First-principles data

formula, space group, functional, remark, result
F9 Rb3 Sr1 Zn2, P3̄m1, HSE06, -, computed minimum direct band gap 7.08 eV; computed SOC-corrected band gap 7.07 eV
Br1 O1 Pa1, R3̄m, HSE06, -, computed minimum direct band gap 1.06 eV
KSr2MnBr8, P2/m, HSE06, -, computed minimum direct band gap 1.28 eV
Cd1 Hg2 S1 Se2, Cmc2₁, HSE06, -, computed minimum direct band gap 0.62 eV; computed SOC-corrected band gap 0.54 eV; computed lowest direct energy gap with spin–orbit effects 0.54 eV
C₂₆H₃₂N₂, P1̄, HSE06, -, computed minimum direct band gap 2.69 eV; computed SOC-corrected band gap 2.54 eV
Mn2 Na3 Se4, C2/c, HSE06, -, computed minimum direct band gap 0.78 eV
Ag1 Mn1 O4, P2₁/c, HSE06, -, computed minimum direct band gap 1.47 eV; computed SOC-corrected band gap 1.42 eV
ErBO3, C2/c, r2SCAN, 4f levels left out, computed minimum direct band gap 6.28 eV
Ba2MnPoO6, Fm-3m, HSE06, -, computed minimum direct band gap 1.08 eV
Bi1 Cr1 O4, Cmmm, HSE06, -, computed minimum direct band gap 1.37 eV; computed SOC-corrected band gap 1.24 eV
Cu1 O8 Rh3 Sr2, Cm, HSE06, -, computed minimum direct band gap 0.93 eV
Cs1 Rb1 S1 Se2 Sn1, C2/m, HSE06, -, computed minimum direct band gap 2.96 eV; computed SOC-corrected band gap 2.87 eV; computed lowest direct energy gap with spin–orbit effects 2.96 eV
C20H28Na2O26Zn, C2/m, HSE06, -, computed minimum direct band gap 3.56 eV; computed SOC-corrected band gap 3.56 eV
TlGaI4, P21/c, HSE06, -, computed minimum direct band gap 3.46 eV; computed SOC-corrected band gap 3.17 eV; computed lowest direct energy gap with spin–orbit effects 3.27 eV
Ni1 S4 V2, Fd3̄m, HSE06, -, computed minimum direct band gap 0.74 eV
B1 Mn1 O4 Sr1, Pnma, HSE06, -, computed minimum direct band gap 3.57 eV
Li3 Np2 Se6 Y1, C2/m, HSE06, -, computed minimum direct band gap 1.83 eV
Br8 Cs1 Nb1 Tl2, P2/m, HSE06, -, computed minimum direct band gap 1.17 eV; computed SOC-corrected band gap 1.15 eV; computed lowest direct energy gap with spin–orbit effects 1.16 eV
O6 Sn5, P2₁/c, HSE06, -, computed minimum direct band gap 2.25 eV; computed SOC-corrected band gap 2.12 eV; computed lowest direct energy gap with spin–orbit effects 2.24 eV
Ba3 Eu1 I8, I4/mmm, HSE06, -, computed minimum direct band gap 3.50 eV; computed SOC-corrected band gap 3.19 eV
As2 Ba2 Li1, C2/m, r²SCAN+rVV10, -, computed minimum direct band gap 0.93 eV
C3 Na1 O3, Fddd, HSE06, -, computed minimum direct band gap 1.61 eV; computed SOC-corrected band gap 1.42 eV
Mg2 Ni1 O4, Imma, HSE06, -, computed minimum direct band gap 2.26 eV; computed SOC-corrected band gap 2.08 eV
ordered Ba₀.₅Ca₀.₅Te, C2/m, HSE06, -, computed minimum direct band gap 2.63 eV; computed SOC-corrected band gap 1.90 eV; computed lowest direct energy gap with spin–orbit effects 2.44 eV